Calculated properties

| crystal | system | functional | remark | atomic layer deposition window, upper temperature (scanned 50–400 °C) [°C] |
|---|---|---|---|---|
| thermal ALD of Ir on Ir(100) from Ir(cod)Cp, then H2 | doses: 10 Pa for 2 s then 100 Pa for 10 s, with 5 s purges, cod: 1,5-cyclooctadiene | a mean-field microkinetic model on optB88-vdW//rev-vdW-DF2 (worse than guessing on published processes) | this model missed its lab check; the model has no sink for the precursor's carbon, so any that stays limits growth; no sign that the precursor is stable | 400 |